First-principles data

orthorhombic Ag1 Bi1 Ni3 Pd3 (space group Amm2); PET-OMat-S (machine-learned potential); compression modulus 141 GPa
rhombohedral Pt2 Te3 (space group R3̄m); rSCAN; mean density of states in a window of roughly ±0.4 eV centred on EF 0.297 states/eV per atom